optB88-vdW on rev-vdW-DF2 geometries run on clean GaN(10-10) surface, ordered monolayer of the amine C12H27N (R-NH2 → RNH2*, R = dodecyl) (remark: not checked against measurements; a small difference, which magnifies errors; at one density or more, protons moved, so the layer isn't quite the equation's product) finished: reaction energy ΔE_r per molecule inserted into the monolayer (from 2.43 to 3.04 molecules/nm², negative if downhill) = -4.5 eV, reaction energy ΔE_r per molecule inserted into the monolayer (from 3.04 to 4.06 molecules/nm², negative if downhill) = -2.7 eV
BEEF-vdW on rev-vdW-DF2 geometries run on adsorbate-free Au(111) surface, ordered monolayer of the phosphonic acid C11H23O3P (R-PO(OH)2 → RPO3H* + ½ H2, R = undec-10-enyl) (remark: not checked against measurements; without the herringbone reconstruction; a small difference, which magnifies errors) finished: reaction energy ΔE_r per molecule inserted into the monolayer (from 3.43 to 3.92 molecules/nm², negative if downhill) = 0.1 eV, reaction energy ΔE_r per molecule inserted into the monolayer (from 3.92 to 4.58 molecules/nm², negative if downhill) = -0.8 eV
r²SCAN+rVV10 on rev-vdW-DF2 geometries run on adsorbate-free Pt(111) surface, ordered monolayer of the alkyne C6H10 (R-C≡CH → RCC* + ½ H2, R = butyl) (remark: not checked against measurements; a small difference, which magnifies errors; at one density or more, includes a rearrangement of the surface) finished: reaction energy ΔE_r per molecule inserted into the monolayer (from 3.75 to 4.28 molecules/nm², negative if downhill) = -1.8 eV, reaction energy ΔE_r per molecule inserted into the monolayer (from 4.28 to 5.00 molecules/nm², negative if downhill) = -1.7 eV
optB88-vdW on rev-vdW-DF2 geometries run on bare rutile SnO2(110), ordered monolayer of the alcohol C18H38O (R-OH → RO* + H*, R = octadecyl, H* on a surface anion) (remark: not checked against measurements; sensitive to the slab's thickness; a small difference, which magnifies errors; at one density or more, protons moved, so the layer isn't quite the equation's product) finished: reaction energy ΔE_r per molecule inserted into the monolayer (from 3.11 to 4.66 molecules/nm², negative if downhill) = -2.9 eV
r²SCAN+rVV10 on rev-vdW-DF2 geometries run on pristine (10-10) surface of wurtzite ZnO, ordered monolayer of the phosphonic acid C2H7O3P (R-PO(OH)2 → RPO3H* + H*, R = ethyl, H* on a surface anion) (remark: not checked against measurements; a small difference, which magnifies errors; at one density or more, protons moved, so the layer isn't quite the equation's product) finished: reaction energy ΔE_r per molecule inserted into the monolayer (from 2.39 to 2.98 molecules/nm², negative if downhill) = -3.7 eV
optB88-vdW on rev-vdW-DF2 geometries run on adsorbate-free Ag(111) surface, ordered monolayer of C6H6O (R-OH → RO* + ½ H2, R = phenyl) (remark: not checked against measurements; a small difference, which magnifies errors) finished: reaction energy ΔE_r per molecule inserted into the monolayer (from 3.47 to 3.97 molecules/nm², negative if downhill) = -0.9 eV, reaction energy ΔE_r per molecule inserted into the monolayer (from 3.97 to 4.63 molecules/nm², negative if downhill) = -0.7 eV